{"formula": "ordered InP0.4As0.4Sb0.2", "sg": "R3m", "xc": "LDA", "enthalpy of formation [eV per atom]": -0.15}
{"formula": "Al8CuNi6Pt", "sg": "Pmmm", "xc": "SevenNet-l3i5 (machine-learned potential)", "enthalpy of formation [eV per atom]": -0.67}
{"formula": "NbScY2", "sg": "Pmm2", "xc": "PET-MAD-S 1.6 (machine-learned potential)", "enthalpy of formation [eV per atom]": 0.25}
{"formula": "MoSnS4", "case": "atomically thin sheet", "xc": "GGA-PBEsol", "enthalpy of formation [eV per atom]": -0.38}